1. C7H11O15S2Sc3 (No. 2): r2SCAN+rVV10 effective hole mass along a direction 10 degrees from the crystallographic b axis 24 m_e
2. barium bismuth fluoride (Ba8Bi5F) (No. 82): r2SCAN+rVV10 effective mass of holes in the a–b plane 0.54 m_e, hole mass parallel to the c-axis 0.84 m_e